RPBE//rev-vdW-DF2 gives ZrCl2* → ZrCl* + Cl* on the Al-terminated D0₂₃ ZrAl3(110) surface (remark: this method puts whole depositions too far uphill) a ΔE_rxn (species adsorbed separately) of 0.00 eV.
RPBE//rev-vdW-DF2 predicts that scission of surface-bound CHNH2 into surface-bound NH2 and CH on the Al/Ru termination of RuAl(110) (remark: not checked against measurements) has a ΔE_rxn (species adsorbed separately) of -0.64 eV.
optB88-vdW//rev-vdW-DF2 predicts that the reaction Hf(N(CH3)2)Cp(NH)* → HfCp(NH)* + N(CH3)2* on Hf/N-terminated HfN(100) (remark: this method puts whole depositions too far uphill) has a ΔE_rxn (species adsorbed separately) of 0.74 eV.
r²SCAN on r²SCAN+rVV10 geometries predicts that the reaction Zr-O + HBr → Zr-Br + H-O of one molecule with one Zr-O bond in a-Zr2Al2O7 (one representative scissile bond (2.17 Å), attacked Zr centre bound to 8 O, leaving-group O bound to 1 Al and 2 Zr at 97° and 112° to the scissile bond) (remark: the same calculation in r2SCAN+rVV10 missed its lab check on reaction energies; a learned potential made the glass; other bonds change too; the search is unsure in glasses with a metal; the molecule splits at another bond first; the attacked bond doesn't fully break) has a ΔE_r with respect to the isolated gas molecule and the empty glass host (exothermic if < 0) of 2.84 eV.
RPBE//rev-vdW-DF2 gives the CF3C(O)CC(CF)O* → CC(O)CC(CF3)O* + F* step on a θ-CuAl2(101) slab with mixed Al/Cu termination (remark: not checked against measurements) a ΔE_rxn (species adsorbed separately) of -2.13 eV.
HSE06-D3(BJ)//r²SCAN+rVV10 gives the ligand transfer F* + HCl → Cl* + HF, which hands Cl to a top Ga atom (originally bonded to 5 F) on five-coordinate site of GaF3(01-12) (simulation cell with a 2.01 nm² cross-section parallel to the surface) (remark: not checked against measurements; the ligand ends on another atom) a reaction energy from the most strongly bound state found to the separated products of 1.23 eV.
rev-vdW-DF2 gives the elementary step CH2C(O)CC(CH)O* → CH2C(O)CCO* + CH* on Ir(211) at an O precoverage of 3.7 nm⁻² (1.09 nm² of surface per periodic cell) (remark: not checked against measurements) a ΔE_rxn (species adsorbed separately) of -0.02 eV.
RPBE//r²SCAN+rVV10 predicts that the etch step HCl(g) → Cl (on 1 Al) + H (on 1 O), with the surface's O-Al and O-Al parted (HCl splitting its H-Cl bond, starting over Al and O) on a-Al2O3 with a surface fluorine concentration of 7.2 at./nm² (computational cell spanning 1.11 nm² in the surface plane) (remark: not checked against measurements; a surface atom is also pulled from its site; one patch of a glass that a learned potential made; the surface is metastable, as it has a lower form) has a ΔE_rxn from isolated reactants to product of -0.97 eV.
RPBE//rev-vdW-DF2 gives the elementary step W(CH3)6* + O* → W(CH2)(CH3)5* + OH* on W(110) (remark: this method puts whole depositions too far uphill) a ΔE_rxn (species adsorbed separately) of -0.63 eV.
RPBE//rev-vdW-DF2 gives the reaction Sc(Me-amd)(Cp)* → Sc(Cp)* + Me-amd* on Sc/Si-terminated ScSi(010) (axes c < a < b) (Me-amd: N,N'-dimethylacetamidinate) (remark: this method puts whole depositions too far uphill) a ΔE_rxn (species adsorbed separately) of 0.91 eV.
r²SCAN+rVV10//rev-vdW-DF2 predicts that the reaction CH3CH(CH2)NCHCH* → CH3C(CH2)NCHCH* + H* on Ni/Si-terminated NiSi(010) (axes b < a < c) (remark: not checked against measurements) has a ΔE_rxn (species adsorbed separately) of 0.21 eV.
RPBE//rev-vdW-DF2 gives the reaction NiCp(NO)* → Ni(Cp)* + NO* on Al-terminated Ni2Al3(10-11) (remark: this method puts whole depositions too far uphill) a ΔE_rxn (species adsorbed separately) of -2.24 eV.
r²SCAN+rVV10//rev-vdW-DF2 predicts that the reaction SiH3Cl* → SiH3* + Cl* on Si-terminated NiSi2(111) precovered with 9.5 Cl per nm² (1.15 nm² cell) (remark: not checked against measurements; the surface itself rearranges; the layer rearranges into a higher form than its reference, and a lower one may exist) has a ΔE_rxn (species adsorbed separately) of 1.32 eV.
rev-vdW-DF2 predicts that the reaction CH3OH* → CH3O* + H* on Rh(211) precovered with 1.7 hfac per nm² (1.78 nm² cell, hfac: hexafluoroacetylacetonate) (remark: not checked against measurements; the layer has a lower arrangement that the search missed; the search may have missed a lower arrangement of the layer) has a ΔE_rxn (species adsorbed separately) of -0.14 eV.
r²SCAN+rVV10 predicts that the reaction B(C2H5)2* → BH(C2H5)* + C2H4(g) (β-hydride elimination; the group's β H atom goes to the B atom that bore the alkyl) at the two atoms of one dimer (Ge-B(C2H5)2 and Ge-H) on otherwise H-covered Si(001)-2×1, with its top layer of Ge (calculated in a cell of 2.36 square nanometers) (remark: not checked against measurements) has a reaction energy ΔE with the products at infinite separation of 1.73 eV.
optB88-vdW//rev-vdW-DF2 gives CH3CH2OH(ads) → CH3CH2O(ads) + H(ads) on Ru(0001) with 1.3 nm⁻² of preadsorbed hexafluoroacetylacetonate (1.59 nm² cell, hfac: hexafluoroacetylacetonate) (remark: not checked against measurements) a ΔE_rxn (species adsorbed separately) of -0.37 eV.